DFT-PBEsol predicts that the band of the Si-O stretch of OH bonded to Si (mixed with the bend of OH bonded to Si; motion of the slab's own bonds; 7 modes per cell) at the reacting site after the step O-MoOCl3* + NH3 → O-MoOCl2(NH2)* + HCl (earlier: MoOCl4 binds at O-H and loses Cl as HCl) on hydroxylated α-cristobalite SiO2(101) (single silanols, 4.9 OH/nm²) (cell covering 1.6 square nanometres) (remark: not checked against measurements; the product may have lower forms; rough, from few k-points) has an IR intensity per cell summed over both in-plane directions of 1400 km/mol.
DFT-PBEsol gives the band of the scissor of AsH2 bonded to Ge (one mode per cell) at the reacting site after the step AsH3(g) → AsH2* + H* (at two bonded surface atoms (bare Ge and bare Ge)) on Si(110) with adsorbed H covering the rest of the surface (cell covering 1.3 square nanometres) (remark: not checked against measurements; the product may have lower forms; rough, from few k-points) an IR intensity per cell summed over both in-plane directions of 32 km/mol.
r²SCAN+rVV10 predicts that the band of the rock of NH2 bonded to Si (one mode per cell) at the reacting site after the step N-H* + HfCl4 → N-HfCl3* + HCl on β-phase Si3N4 (0001) surface with areal densities of 6.0 NH2/nm² and 6.0 NH/nm² (cell covering 1.5 square nanometres) (remark: not checked against measurements; the product may have lower forms; less sure, as it couples to atoms that were held) has an I_IR per cell (E ⊥ surface) of 1.4 km/mol.